Au5Pd5Sr2 in Pmmm, orthorhombic, point defect Na_Sr (next to 6 Au and 12 Pd), on 1 of 4 sublattice sites
functional: PBEsol
substitution energy: 2.33 eV

Pd2Sc3 in R-3, rhombohedral, point defect W_Sc (10-fold site), on 1 of 18 sublattice sites
functional: r²SCAN
substitution energy: 2.73 eV

Co8WTa3 in P3m1, trigonal, point defect Hf_Ta (next to 12 Co, 1 Ta and 3 W), on 1 of 9 sublattice sites
functional: r²SCAN
substitution energy: -0.13 eV

Rb2SbF5 in Cmcm, orthorhombic, point defect Pb_Sb, on 1 of 4 sublattice sites
functional: PET-OMat-S (machine-learned potential)
substitution energy: 1.74 eV

Ir2Si in Pnma, Ni substituting for Si, 1 in 8
functional: LDA
remark: doubtful: it includes the strain energy of another functional's geometry
substitution energy: 2.10 eV

GeS2 in P4_2/nmc, tetragonal, point defect I_S, on 1 of 16 sublattice sites
functional: r²SCAN-L
remark: doubtful: it includes the strain energy of another functional's geometry
substitution energy: 1.47 eV

Ti2NbVO8 in Immm, Zr substituting for Ti, 1 in 8
functional: r²SCAN+D3(BJ)
remark: doubtful: it includes the strain energy of another functional's geometry
substitution energy: -0.85 eV

HfY2N3 in P-3m1, trigonal, point defect Ta_Hf, on 1 of 4 sublattice sites
functional: r²SCAN
remark: doubtful
substitution energy: 1.91 eV

SnGe3Si10 in R3m, In substituting for Ge (site 2 of 3), 1 in 9
functional: SOGGA
remark: doubtful: it includes the strain energy of another functional's geometry
substitution energy: 0.90 eV

Al6AuBa in P4/mmm, tetragonal, point defect Ga_Al (5-fold site), on 1 of 24 sublattice sites
functional: r²SCAN
substitution energy: -0.50 eV

HgCuAgGeSe4 in I-4, tetragonal, point defect Cd_Hg, on 1 of 4 sublattice sites
functional: r²SCAN
substitution energy: -0.95 eV

B2 WMo in Pm-3m, V substituting for W, 1 in 16
functional: r²SCAN+SOC
substitution energy: -0.55 eV

ZnCu2SiS2Te2 in C2, monoclinic, point defect Br_S, on 1 of 8 sublattice sites
functional: LDA
remark: doubtful: it includes the strain energy of another functional's geometry
substitution energy: 1.34 eV

AlY3C3 in Pmma, orthorhombic, point defect B_C (next to 1 Al), on 1 of 12 sublattice sites
functional: r²SCAN+rVV10
remark: doubtful: it includes the strain energy of another functional's geometry
substitution energy: 1.15 eV

Sc2Se in P6_3/mmc, hexagonal, point defect Zr_Sc, on 1 of 16 sublattice sites
functional: PBEsol
substitution energy: 0.16 eV

VSc3O6 in R-3, rhombohedral, point defect Ti_V (site 2 of 2), on 1 of 4 sublattice sites
functional: WC
remark: doubtful: it includes the strain energy of another functional's geometry
substitution energy: -1.91 eV

Sn2GeSi3N8 in R3m, rhombohedral, point defect Bi_Sn (4-fold site), on 1 of 4 sublattice sites
functional: r²SCAN
substitution energy: 3.25 eV

IrNi7GeSi7 in Pm, Zn substituting for Ni (site 7 of 7), 1 in 14
functional: optPBE-vdW
substitution energy: 1.75 eV

Ni2TbSi2 in I4/mmm, tetragonal, point defect Ga_Si, on 1 of 10 sublattice sites
functional: PET-OMat-S (machine-learned potential)
substitution energy: 0.77 eV

GaIn3As2Sb2 in Pmm2, orthorhombic, point defect Pb_In (site 2 of 2), on 1 of 12 sublattice sites
functional: LDA
remark: doubtful: it includes the strain energy of another functional's geometry
substitution energy: 0.94 eV

Al5InCaBa4 in P-6m2, hexagonal, point defect Si_Al (4-fold site), on 1 of 20 sublattice sites
functional: r²SCAN+SOC
remark: doubtful: it includes the strain energy of another functional's geometry
substitution energy: -0.15 eV

Pb8S5Se3 in Pm, Cl substituting for S (site 2 of 5), 1 in 10
functional: MS0
remark: doubtful: it includes the strain energy of another functional's geometry
substitution energy: -0.03 eV

Sn3Au2 in R-3c, rhombohedral, point defect Pt_Au, on 1 of 12 sublattice sites
functional: r²SCAN+D3(BJ)-ATM
substitution energy: -0.99 eV

ordered YAs0.75Sb0.25 in Cmmm, orthorhombic, point defect Ge_Sb, on 1 of 4 sublattice sites
functional: r²SCAN+SOC
remark: doubtful: it includes the strain energy of another functional's geometry
substitution energy: 1.13 eV

In3Cu8Hf in Cm, monoclinic, point defect Ag_In (next to 12 Cu, 3 Hf and 1 In), on 1 of 9 sublattice sites
functional: PET-OMAD-S (machine-learned potential)
substitution energy: -0.12 eV

wurtzite-stannite HgCu2SiS4, vanadium-for-silicon substitution, on 1 of 4 sublattice sites
functional: PBEsol
substitution energy: 0.05 eV

laitakarite (Bi4Se3), point defect Si_Bi (3-fold site), on 1 of 16 sublattice sites
functional: SevenNet-0 (machine-learned potential)
remark: doubtful: it includes the strain energy of another functional's geometry
substitution energy: 1.52 eV

majindeite (Mo3Mg2O8), point defect Cd_Mo, on 1 of 6 sublattice sites
functional: PBEsol
remark: doubtful: this method may have relaxed the cell to another structure than the given one
substitution energy: 3.49 eV

Ag3Pt in Pm-3m, cubic, point defect Cu_Pt, on 1 of 8 sublattice sites
functional: r²SCAN
substitution energy: 0.31 eV

Ga2MnCr3 in P4mm, tetragonal, point defect Sn_Ga (next to 6 Cr, 4 Ga and 4 Mn), on 1 of 8 sublattice sites
functional: r²SCAN
substitution energy: 1.33 eV

LaPdSn in Pnma, Zr substituting for La, 1 in 8
functional: r²SCAN
substitution energy: 1.17 eV

Bi2RuZr6 in P31m, trigonal, point defect Sc_Zr (13-fold site), on 1 of 18 sublattice sites
functional: r²SCAN+SOC
remark: doubtful: it includes the strain energy of another functional's geometry
substitution energy: -0.27 eV